Computed values

crystal & space group & case & functional & remark & result \\
\hline
Ir8Si & I4/mmm & - & HSE06 hybrid DFT & - & density of states within about 0.2 eV of the Fermi level 0.790 states/eV per atom \\
intermetallic Ag$_{3}$Zn & Fm$\bar{3}$m, #225 & - & rMGGAC & - & density of states within about 0.2 eV of the Fermi level 0.269 states/eV per atom; mean Fermi velocity 13.79 10⁵ m/s \\
plutonium trichloride & P6$_{3}$/m, #176 & - & r2SCAN meta-GGA & doubtful & density of states within about 0.2 eV of the Fermi level 1.193 states/eV per atom; spin polarisation near the Fermi level 100 % \\
Ba2PtNiSb2 & P-6m2 & - & DFT-LDA & - & density of states within about 0.2 eV of the Fermi level 1.003 states/eV per atom; largest spin moment on one atom 0.000 μB \\
SbAl$_{3}$N$_{2}$P$_{2}$ & P3m1, #156 & - & rSCAN & - & density of states within about 0.2 eV of the Fermi level 0.178 states/eV per atom \\
MnGeSe4 & C2/m & on the lattice of MnGeS4 & MS0 & - & density of states within about 0.2 eV of the Fermi level 0.227 states/eV per atom; spin polarisation near the Fermi level 1.28 %; largest spin moment on one atom 2.841 μB \\
intermetallic Ti$_{5}$Ta$_{4}$Pt & P4/mmm, #123 & - & DFT (PBEsol) & - & density of states within about 0.2 eV of the Fermi level 1.540 states/eV per atom \\
intermetallic Rh$_{2}$Pt$_{2}$Cu$_{3}$ & C2/m, #12 & with the lattice vectors of Co$_{2}$Pt$_{2}$Cu$_{3}$ & HSEsol & - & density of states within about 0.2 eV of the Fermi level 0.612 states/eV per atom \\
intermetallic Pd$_{2}$Ni & P$\bar{3}$m1, #164 & - & r²SCAN+SOC & - & density of states within about 0.2 eV of the Fermi level 0.838 states/eV per atom; largest spin moment on one atom 1.109 μB; largest orbital moment on one atom, in size 0.070 μB \\
HfRu5Si4 & P4/mmm & - & r²SCAN+SOC & - & density of states within about 0.2 eV of the Fermi level 0.277 states/eV per atom \\
Au2CuSb & P4/mmm & on the lattice of Au2CuBi & HSE06 hybrid DFT & doubtful & density of states within about 0.2 eV of the Fermi level 0.290 states/eV per atom \\
Fe2Co5Ni & I4/mmm & -2% uniaxial strain along [001] & DFT (PBEsol) & - & density of states within about 0.2 eV of the Fermi level 1.035 states/eV per atom; spin polarisation near the Fermi level -53.16 %; largest spin moment on one atom 2.528 μB; magnetocrystalline anisotropy (positive for an easy axis) -0.010 meV/atom; magnetocrystalline anisotropy per volume (positive for an easy axis) -0.155 MJ/m³; orbital moment of the most magnetic element 0.047 μB \\
CeIrGa3 & I4mm & - & DFT-LDA & - & density of states within about 0.2 eV of the Fermi level 1.132 states/eV per atom \\
PuSbTe & P4/nmm, #129 & - & HSE06 hybrid DFT & - & density of states within about 0.2 eV of the Fermi level 0.120 states/eV per atom; spin polarisation near the Fermi level -27.96 %; largest spin moment on one atom 5.010 μB \\
NbSn$_{2}$SSe$_{5}$ & P3m1, #156 & at a pressure of 6 GPa & r²SCAN+rVV10 & - & density of states within about 0.2 eV of the Fermi level 0.237 states/eV per atom \\
Nb & Fm-3m & - & DFT (PBEsol) & - & density of states within about 0.2 eV of the Fermi level 1.473 states/eV per atom; mean Fermi velocity 5.223 10⁵ m/s \\